First-principles data

copper (space group Fm-3m, cubic), Pd solute atom at an Cu lattice site, coherent TB on (111),; r2SCAN meta-GGA (remark: this method missed its lab check); change in the fault energy per 1% of sites (estimated for a dilute random solution): 0.4 mJ/m²
aluminum (space group Fm-3m, cubic), P solute atom at an Al lattice site, coherent TB on (111),; r²SCAN (VASP) (remark: this method missed its lab check; a lower structure may be missing); change in the fault energy per 1% of sites (estimated for a dilute random solution): -5.0 mJ/m²
rhodium metal (space group Fm-3m, cubic), Ni solute atom at an Rh lattice site, coherent TB on (111),; r2SCAN meta-GGA (remark: this method missed its lab check); change in the fault energy per 1% of sites (estimated for a dilute random solution): -1.8 mJ/m²
ruthenium metal (space group P63/mmc, hexagonal), Sn substituting for Ru at the I2 intrinsic stacking fault on (0001); r2SCAN meta-GGA (remark: this method missed its lab check; the reference site may not be converged); change in the fault energy per 1% of sites (estimated for a dilute random solution): -43.6 mJ/m²
Au (space group Fm-3m), Zr on Au's site at the intrinsic stacking fault on (111); r²SCAN (VASP) (remark: this method missed its lab check); change in the fault energy per 1% of sites (estimated for a dilute random solution): 3.3 mJ/m²
iridium (space group Fm-3m, cubic), Pd solute atom at an Ir lattice site, coherent TB on (111),; r2SCAN meta-GGA (remark: this method missed its lab check); change in the fault energy per 1% of sites (estimated for a dilute random solution): -1.0 mJ/m²
elemental silver (space group Fm-3m, cubic), Se solute atom at an Ag lattice site, coherent TB on (111),; r²SCAN (VASP) (remark: this method missed its lab check); change in the fault energy per 1% of sites (estimated for a dilute random solution): -1.7 mJ/m²
AlP (space group F-43m), As on P's site at the intrinsic stacking fault on (111), charge 0; r²SCAN (VASP) (remark: not checked against measurements; no larger than its uncertainty); change in the fault energy per 1% of sites (of the P sites, estimated for a dilute random solution): 0.0 mJ/m²
zirconium (space group P63/mmc, hexagonal), Ni substituting for Zr at the I2 intrinsic stacking fault on (0001); r2SCAN meta-GGA (remark: this method missed its lab check; a lower structure may be missing); change in the fault energy per 1% of sites (estimated for a dilute random solution): -11.9 mJ/m²
Ti (space group P63/mmc), In on Ti's site at the I2 stacking fault on (0001); r2SCAN meta-GGA (remark: this method missed its lab check); change in the fault energy per 1% of sites (estimated for a dilute random solution): -29.2 mJ/m²
silicon (space group Fd-3m, cubic), Se solute atom at an Si lattice site, coherent TB on (111),, charge state 0; r²SCAN (VASP) (remark: not checked against measurements; no larger than its uncertainty); change in the fault energy per 1% of sites (estimated for a dilute random solution): -0.4 mJ/m²
scandium trialuminide (space group Pm-3m, cubic), Mg solute atom at an Al lattice site, coherent TB on (111),, mirror-type twin boundary; r²SCAN (VASP) (remark: not checked against measurements; the reference site may not be converged; no larger than its uncertainty); change in the fault energy per 1% of sites (of the Al sites, estimated for a dilute random solution): -0.6 mJ/m²
rhenium (space group P63/mmc, hexagonal), Ca substituting for Re at the I2 intrinsic stacking fault on (0001); r2SCAN meta-GGA (remark: this method missed its lab check); change in the fault energy per 1% of sites (estimated for a dilute random solution): -67.5 mJ/m²
platinum (space group Fm-3m, cubic), Pb_Pt at the (111) intrinsic stacking fault; r2SCAN meta-GGA (remark: this method missed its lab check); change in the fault energy per 1% of sites (estimated for a dilute random solution): -11.3 mJ/m²